Computed values

We ran HSE06 on BeTe in P42/mnm (remark: doubtful: it includes the strain energy of another functional's geometry) and found that its ΔH_f is -0.42 eV/atom.